CsFe2Se3 (No. 63); DFT-r2SCAN; enthalpy of formation: -0.84 eV per atom
FeSnF6 (P-1); r2SCAN+U; enthalpy of formation: -2.68 eV per atom
RbCrCl3 (Pm-3m); DFT-r2SCAN; enthalpy of formation: -1.79 eV per atom
TaV2PN (No. 63); DFT-r2SCAN; enthalpy of formation: -0.98 eV per atom
CoV3O6 (P1); r2SCAN+U; enthalpy of formation: -2.26 eV per atom
CaY2Te4 (P-3m1); r2SCAN+rVV10; enthalpy of formation: -1.69 eV per atom
double perovskite Ca2MgWO6; DFT-r2SCAN; enthalpy of formation: -3.01 eV per atom
ScGa (No. 123); BEEF-vdW; enthalpy of formation: -0.57 eV per atom
NaCuCl2 (I-42d); DFT-PBE; enthalpy of formation: -1.09 eV per atom
K3CoO4 (Pnma); r2SCAN+U; enthalpy of formation: -1.35 eV per atom
MnCoNi2 (I4/mmm); DFT-r2SCAN; enthalpy of formation: -0.09 eV per atom
Li7N2Cl (No. 65); r2SCANh; enthalpy of formation: -0.76 eV per atom
CsSc2AsS2 (No. 164); r2SCAN+rVV10; enthalpy of formation: -1.87 eV per atom
VWO4 (No. 65); r2SCAN+U; enthalpy of formation: -2.33 eV per atom
RbPtBi (No. 11), spin-restricted; DFT-r2SCAN; enthalpy of formation: -0.36 eV per atom
Ta2IrB6 (No. 187), spin-restricted; DFT-PBE; enthalpy of formation: -0.45 eV per atom
Rb2LaSbSe4 (No. 8); DFT-r2SCAN; enthalpy of formation: -1.42 eV per atom
CuAlS2 (No. 156); r2SCAN+rVV10; enthalpy of formation: -0.85 eV per atom
Li2RhF7 (No. 84); DFT-r2SCAN; enthalpy of formation: -2.20 eV per atom
Ca2Fe3As4 (No. 13); DFT-r2SCAN; enthalpy of formation: -0.61 eV per atom
Sr2ZnWO6 (P21/c); DFT-r2SCAN; enthalpy of formation: -2.71 eV per atom
KMgP (No. 129); r2SCANh; enthalpy of formation: -0.82 eV per atom
NdSn4Sb4 (No. 166); DFT-PBEsol; enthalpy of formation: -0.24 eV per atom
Ca2GdMg2 (No. 139); DFT-PBE; enthalpy of formation: -0.07 eV per atom
FeO(OH)2 (No. 1); r2SCAN+U; enthalpy of formation: -1.10 eV per atom
PtGaI7 (No. 2); r2SCAN+D4; enthalpy of formation: -0.31 eV per atom
CsPdI3 (No. 221); r2SCAN+rVV10; enthalpy of formation: -0.88 eV per atom
B4PS3 (P2/m); DFT-HSE06; enthalpy of formation: -0.42 eV per atom
SmCuTeSe (No. 14); DFT-PBE; enthalpy of formation: -1.10 eV per atom
Gd4B3C4 (No. 10); DFT-r2SCAN; enthalpy of formation: -0.52 eV per atom
LaBO3 (No. 62); DFT-PBE; enthalpy of formation: -3.08 eV per atom
BaFeAs2 (P21/m); DFT-PBE; enthalpy of formation: -0.63 eV per atom